Simulation summary

We ran HSE06 on cubic CaF2 (111) (15.7 Å thick film) and found that its CBM depth below vacuum is 1.1 eV.
We ran PBE on KHS (010) (P21/m) (4.9 Å thick film) and found that its CBM depth below vacuum is 1.8 eV.